Crystal; Symmetry; Functional; Remark; Enthalpy of formation [eV atom⁻¹]
HfMo2O8V; P-4m2; optB88-vdW; doubtful: it includes the strain energy of another functional's geometry; -2.73
ordered Hf0.5Zr0.5Se2; Cmmm; WC; doubtful: it includes the strain energy of another functional's geometry; -1.20
MnS6Ta3; P6_3/mcm; r2SCAN+rVV10; doubtful: it includes the strain energy of another functional's geometry; -1.18
Fe4Ge7Ti2Zr2; Fmm2; DFT-PBE; -; -0.49